| Compound | Symmetry | Functional | Result |
|---|---|---|---|
| AcTlI | R-3m, #166 | r2SCAN+rVV10 | m_h* (ab plane) 0.62 mₑ; hole effective mass along the c axis 2.4 mₑ |
| Li6MnFe3(PO4)6 | P1 | r2SCAN+U | m(Mn) -3.37 μ_B |
| AuCuZrMg | F-43m, #216 | DFT (r2SCAN) | V/N 17.4 Å3/atom |
| RuSrO4 | I4_1/amd, #141 | hybrid DFT (HSE06) | computed bandgap energy 2.49 eV |